Task: estimate the HSE06 with spin–orbit coupling result for electrons in MgZnS2 (P-4m2).
Answer: maximum power factor divided by relaxation time at 300 K 2.0 ×10¹⁰ W/(m K² s), maximum power factor divided by relaxation time at 600 K 5.4 ×10¹⁰ W/(m K² s) and maximum power factor divided by relaxation time at 900 K 9.7 ×10¹⁰ W/(m K² s)

Q: What does r2SCAN meta-GGA give for Li4RhH4 (I4/m)?
A: The plasma energy ħω_p is 4.0 eV, the ⟨v_F²⟩^(1/2) is 0.66 ×10⁶ m/s, the logarithmic average phonon frequency ω_log is 43 meV, the Allen–Dynes root-mean-square phonon frequency ω_2 is 79 meV, the Eliashberg function moment 2∫ω α²F(ω) dω is 2000 meV² and the median phonon energy weighted by α²F(ω)/ω is 44 meV.

Q: What does r2SCAN meta-GGA give for tetragonal MgCdS2 (I41/amd, #141) (at 300 kelvin)?
A: The third-order force as a percentage of the second-order force for classical thermal displacements is 21, the Γ_4ph as a percentage of Γ_total for heat-carrying phonons is 15 and the percent of lattice heat conduction due to interband phonon tunneling is 13.

Task: estimate the r2SCAN+U result for Mg2ZnMnO4 (I-42m).
Answer: specific heat at constant volume at 298 K 0.656 J/(g K)

Task: estimate the r2SCAN meta-GGA result for orthorhombic Cd2GeAs4 (Pnma, #62) (at 300 kelvin).
Answer: phonon frequency below which 50% of the heat is carried 25 cm-1 and phonon frequency below which 90% of the heat is carried 66 cm-1

Q: What does r2SCAN+rVV10 give for β-hafnium nitride bromide?
A: The average phonon frequency of the Hf atoms is 157 cm-1, the average phonon frequency of the N atoms is 568 cm-1 and the average phonon frequency of the Br atoms is 131 cm-1.

Task: estimate the HSE06 with spin–orbit coupling result for monoclinic HfZr2Ni3PdAs4 (Pm, #6).
Answer: intrinsic thermopower along the third most conductive direction at 300 K -3 uV/K, intrinsic thermopower along the third most conductive direction at 600 K -12 uV/K and intrinsic thermopower along the third most conductive direction at 900 K -26 uV/K

Task: estimate the r2SCAN+U result for trigonal FeAlTeO6 (P-31c, #163) (remark: without LO-TO splitting).
Answer: maximum zone-center phonon frequency (no LO-TO splitting) 777 cm-1

Q: What does r2SCAN meta-GGA give for Mn5Si3-type Y5Si3?
A: The F_vib including zero-point energy at 50 K is 31 meV per atom, the F_vib including zero-point energy at 100 K is 27 meV per atom, the F_vib including zero-point energy at 200 K is 9 meV per atom, the F_vib including zero-point energy at 298 K is -21 meV per atom, the F_vib including zero-point energy at 600 K is -154 meV per atom and the F_vib including zero-point energy at 1000 K is -390 meV per atom.

Q: What does r2SCAN+rVV10 give for rhombohedral MnPt3O8 (R-3m, #166) (at 300 kelvin)?
A: The median group velocity of heat-carrying phonons along the direction of highest thermal conductivity is 2.9 km/s and the median lifetime of phonons carrying heat along the best-conducting direction is 43 ps.

Task: estimate the HSE06 hybrid DFT result for the O 1s core level of 2H-YCuO2 (P63/mmc).
Answer: binding energy relative to the valence band maximum 527.94 eV

Q: What does r2SCAN with spin–orbit coupling give for p-type transport in trigonal CaCd2Sb2 (P-3m1, #164) (remark: The undoped crystal's own electrons and holes change the coefficient by 10 μV/K or more up to 10¹⁸ per cm³ at 600 K and up to 10¹⁹ at 900 K, and the second set's often at heavier doping and lower temperature too. Those values, of which some even have their sign reversed, hang on the gap, and on giving electrons and holes the same relaxation time. r2SCAN usually makes a gap too narrow. HSE06 gives these bands a gap of 0.56 eV)?
A: The 300 K Seebeck coefficient when doped to 1e+18 carriers per cubic centimeter is 287 uV/K, the 300 K Seebeck coefficient when doped to 1e+19 carriers per cubic centimeter is 144 uV/K and the 300 K Seebeck coefficient when doped to 1e+20 carriers per cubic centimeter is 85 uV/K.